crystal & symmetry & system & theory & remark & result \\
\hline
K4Ru2OCl10 & I4/mmm & Ca substituting for K (12-fold site), 25% Ca & PBEsol & - & computed largest eigenvalue gap in the neighborhood of the Fermi level 0.445 eV; computed energy gap between occupied and unoccupied states 0.000 eV \\
Ga₂Ag₂Mg₂Ba & R3̄m & (101̄1) surface, 7.8 Å thick film & r2SCAN & - & computed E_gap 0.0 eV \\
La4Ni3O8 & Fmmm & Cl substituting for O (site 1 of 3), 1 in 16 & PBEsol & doubtful & substitutional energy 2.9 eV \\
monoclinic Nb₆C₅ & C2/m & Ag(Nb) (site 2 of 2), sublattice concentration 1/18 & HSE06 & - & substitutional energy 5.0 eV \\
GaRuF₆ & R3̄ & Ga(Ru)⁰, 32-atom simulation cell & vdW-DF-cx & - & total magnetic moment per cell 3 μ_B; maximum atom-resolved spin moment 0.820 μ_B \\
InIr₂Nb₂ & P4/mbm & - & PBEsol & - & lowest q = 0 optical phonon frequency ν_opt (minus sign if imaginary) 54.96 1/cm \\
Zn₃AuSr & I4mm & (100) surface, 6.4 Å thick film & PET-OMat-S (machine-learned potential) & - & surface energy 0.7 J m-2 \\
Au₂MnMg & P4/mmm & (110) surface, 4.5 Å thick film & PBEsol+SOC & - & net spin moment 1.1 Bohr magnetons per atom \\